First-principles data

DFT (r2SCAN) gives ordered Sn0.1Ge0.9 in No. 119 a lattice constant a of 4.077 Å, a lattice constant c of 28.87 Å, a density of 5.345 g/cm³ and a mean distance to the nearest neighbour of 2.485 Å.
DFT (r2SCAN) predicts that Ba3HfTiSnO9 in No. 156 has a lattice constant a of 5.795 Å, a lattice constant c of 7.103 Å, a density of 7.242 g/cm³ and a mean distance to the nearest neighbour of 2.192 Å.
DFT (r2SCAN) gives InGa3AsSb3 in No. 160 a lattice constant a of 4.333 Å, a lattice constant c of 42.62 Å, a density of 5.494 g/cm³ and a mean distance to the nearest neighbour of 2.608 Å.
DFT (r2SCAN) predicts that PbCd4S3Se2 in No. 12 has a lattice constant a of 13.25 Å, a lattice constant b of 3.981 Å, a lattice constant c of 9.804 Å, a density of 6.709 g/cm³, a mean distance to the nearest neighbour of 2.751 Å and a β of the conventional cell of 119.3 °.
DFT (r2SCAN) predicts that the cobalt platinum nickel silicide CoPt2NiSi2 in No. 160 (ε_biax = +0.75% in the (0001) plane) has a lattice constant a of 3.835 Å, a lattice constant c of 19.35 Å, a density of 11.40 g/cm³, a mean distance to the nearest neighbour of 2.284 Å, a shortest distance from Ni to its first shell of neighbours of 2.239 Å and a longest distance from Ni to its first shell of neighbours of 2.322 Å.
Measurements on unstrained MgTe (phase not stated) find a density of 3.86 g/cm³ (hexagonal). DFT (r2SCAN) gives MgTe in R3m (+1% biaxial strain in the (0001) plane) a lattice constant a of 4.621 Å, a lattice constant c of 33.29 Å, a density of 3.687 g/cm³, a mean distance to the nearest neighbour of 2.806 Å, a shortest distance from Te to its first shell of neighbours of 2.805 Å and a longest distance from Te to its first shell of neighbours of 2.816 Å.
DFT (PBEsol) gives the indium aluminum gallium phosphide In3Al2GaP6 in No. 12 a lattice constant a of 6.494 Å, a lattice constant b of 11.18 Å, a lattice constant c of 6.388 Å, a density of 4.970 g/cm³, a mean distance to the nearest neighbour of 2.577 Å and a β of the conventional cell of 109.6 °.
DFT (r2SCAN) predicts that MgTiZn2 intermetallic in No. 225 has a lattice constant a of 6.332 Å, a density of 5.309 g/cm³ and a mean distance to the nearest neighbour of 2.742 Å.
As measured, unstrained SiC (15R, R3m) has a = 3.079, c = 37.78 Å and a density of 3.21 g/cm³. hybrid DFT (HSE06) gives 15R-SiC (ε_biax = -0.8% in the (11-20) plane) a lattice constant a of 3.057 Å, a lattice constant c of 37.40 Å, a density of 3.282 g/cm³, a mean distance to the nearest neighbour of 1.871 Å, a shortest distance from Si to its first shell of neighbours of 1.869 Å and a longest distance from Si to its first shell of neighbours of 1.878 Å.
DFT (r2SCAN) gives ordered Mg0.75Zn0.25O in No. 12 a lattice constant a of 9.883 Å, a lattice constant b of 2.983 Å, a lattice constant c of 5.162 Å, a density of 4.483 g/cm³, a mean distance to the nearest neighbour of 2.099 Å and a β of the conventional cell of 100.1 °.
Experiment gives ZnSe (cubic, F-43m) at ambient pressure a = 5.668 Å (300 K). Experiment gives ZnSe (zincblende, F-43m) at ambient pressure a density of 5.27 g/cm³. DFT (r2SCAN) predicts that zinc-blende ZnSe in F-43m (at 1 GPa) has a lattice constant a of 5.638 Å, a density of 5.351 g/cm³, a mean distance to the nearest neighbour of 2.441 Å, a shortest distance from Se to its first shell of neighbours of 2.441 Å, a longest distance from Se to its first shell of neighbours of 2.441 Å and a change in volume of -1.466 %.
DFT (r2SCAN) gives GaAl3N4 in C2/m (-0.5% biaxial strain in the (001) plane) a lattice constant a of 9.532 Å, a lattice constant b of 2.873 Å, a lattice constant c of 5.015 Å, a density of 5.071 g/cm³, a mean distance to the nearest neighbour of 2.020 Å and a shortest distance from Ga to its first shell of neighbours of 2.067 Å.